DFT results

| Crystal | Case | Functional | Remark | Result |
|---|---|---|---|---|
| the a fault with a vector of about [0.44 -0.38 0.5], which began as the Ni-rich antiphase boundary on (2 1 0) with displacement vector 1/2[1 -1 1] in CsCl-type NiAl | - | r2SCAN | it slid to another displacement vector as it relaxed | largest interstitial void radius (void center to nearest nucleus) 1.65 Å |
| gaseous BFBr2 | name: dibromofluoroborane | ωB97X-D3(BJ) | - | energy of zero-point vibrations 0.223 eV |
| aqueous etching reaction in which HF acts with H3PO4 to split the Si–N bond of Si(OH)3-N(SiH3)2 (a model cluster for Si3N4) | 1 M pre-complexed etchant, +3 explicit H2O, associative route | ωB97M-V/SMD//B3LYP-D4 | this method missed its lab check | ΔG(separated reactants → adduct IM3) at 25 °C 35.4 kJ/mol; Gibbs free energy of the fourth transition state (H transfer) relative to the separated reactants at 25 °C 41.9 kJ/mol; Gibbs free energy change from the separated reactants to the fourth intermediate (an adduct) at 25 °C 7.0 kJ/mol; Gibbs free energy of the fifth transition state (Si–N bond cleavage) relative to the separated reactants at 25 °C 8.3 kJ/mol; ΔG of the product complex vs. separated reactants (25 °C) -30.1 kJ/mol |
| amorphous InGaZnO4 | O atom (bonded to 1 In, 1 Ga and 1 Zn; 3.40 Å from the defect) at an O vacancy (charge 0; the missing O was bonded to 1 In, 1 Ga and 2 Zn; nearest metals In at 1.7 Å, Zn at 1.9 Å, Zn at 2.1 Å, Ga at 2.6 Å and In at 3.3 Å) | r2SCAN | such values missed their lab check; a learned potential made the glass; the sign means little, as η is near 1 | ¹⁷O quadrupole coupling constant (C_Q) 3.75 MHz; EFG asymmetry parameter η 0.97 |
| monoclinic hafnium oxide | Ni at the Hf position, charge 0, spin 1, about C1 symmetry, nucleus: Hf with 7 O at 2.04 to 2.25 Å, 3.82 Å from the atom with the most spin | HSE06 | hardly checked against measurements for such a metal; the ground state is unsure; the isotropic part lacks core polarization | A_iso(¹⁷⁷Hf) -8.00 MHz; ¹⁷⁷Hf dipolar HFC A_dip (A∥ = A_iso + 2A_dip) -0.32 MHz |
| reaction C2H2* → 2 CH* on Si-terminated hexagonal MoSi2(10-11) | - | optB88-vdW//rev-vdW-DF2 | not checked against measurements | reaction energy relative to isolated adsorbed species, without coadsorbate interactions 0.26 eV |
| Zr2Al2O7 with an amorphous structure | reaction Al-O + HF → Al-F + H-O of one molecule with one Al-O bond, at one 1.76 Å bond selected for low product energy, attacked Al coordinated by 4 O, leaving O by 3 Al, Al–O–Al angles of 116° and 141° to the breaking bond | r2SCAN+rVV10 | a learned potential made the glass; other bonds change too; the molecule splits at another bond first; the attacked bond doesn't fully break | ZPE correction to the reaction energy (from the gas-phase molecule and pristine glass) 0.13 eV |
| amorphous Si2N2O slab bearing NH2 (1.7 nm⁻²), OH (3.4 nm⁻²) and NH (3.4 nm⁻²) | reaction O-H* + BCl3 → O-BCl2* + HCl, supercell area of 1.18 nm² | optB88-vdW//r2SCAN+rVV10 | r2SCAN+rVV10 missed its lab check on barriers; a lower path may exist; a proton moves first, over the path's highest saddle; includes a surface proton's move; its edge-sharing tetrahedra may be unusually reactive; one patch of a glass that a learned potential made; the slab has a lower form | barrier height measured from the adsorbed state 0.23 eV |